{"compound": "amorphous In-Ga-Zn oxide (In:Ga:Zn = 5:1:6)", "system": "O atom (neighbours In at 2.20 Å (which has 5 O), In at 2.21 Å (5 O), In at 2.30 Å (5 O), In at 2.37 Å (5 O); 2.26 Å from the defect) at an O vacancy holding one H (charge +1; as H on metal; the missing O was bonded to 4 In; nearest metals In at 1.9 Å, In at 2.3 Å, In at 2.3 Å, In at 2.4 Å and In at 3.8 Å)", "method": "LAK ΔSCF on r2SCAN geometries", "remark": "not checked against measurements; a learned potential made the glass; without the cell's charged background, about 0.2 eV higher per unit of positive charge", "ΔBE(O 1s) relative to the O mean in the defect-free film [eV]": 0.24}
{"compound": "alpha-quartz silica", "system": "interstitial Pt atom (Ptᵢ), charge 0, atom: O with 2 Si at 1.64 to 1.80 Å and 1 Pt at 2.01 Å, 2.0 Å from the defect", "method": "r2SCAN ΔSCF", "remark": "such values missed their lab check", "binding-energy shift of the O 1s photoemission peak from its position in the defect-free material [eV]": -0.02, "initial-state contribution to the O 1s core-level shift relative to the perfect crystal [eV]": 0.75, "core-hole screening component of the oxygen 1s XPS chemical shift vs. the defect-free crystal [eV]": -0.77}
{"compound": "amorphous In-Ga oxide (In:Ga = 3:1)", "system": "O atom (neighbours Ga at 1.98 Å (which has 4 O), In at 2.18 Å (5 O), In at 2.27 Å (4 O), In at 2.53 Å (6 O); 2.58 Å from the defect) at an O vacancy holding one H (charge +1; as H on metal; the missing O was bonded to 1 In and 2 Ga; nearest metals Ga at 2.1 Å, In at 2.3 Å, Ga at 2.7 Å, Ga at 3.3 Å and In at 3.5 Å)", "method": "LAK ΔSCF on r2SCAN geometries", "remark": "not checked against measurements; a learned potential made the glass; without the cell's charged background, about 0.2 eV higher per unit of positive charge", "ΔBE(O 1s) relative to the O mean in the defect-free film [eV]": -0.17}
{"compound": "a-InGaO (In:Ga = 2:1)", "system": "O atom (neighbours Ga at 1.86 Å (which has 4 O), Ga at 1.90 Å (5 O), In at 2.28 Å (6 O), In at 2.45 Å (6 O)), defect-free, quenched sample 2", "method": "HSE06 ΔSCF on r2SCAN geometries", "remark": "not checked against measurements; a learned potential made the glass", "ΔBE(O 1s) relative to the O mean in the defect-free film [eV]": 0.43}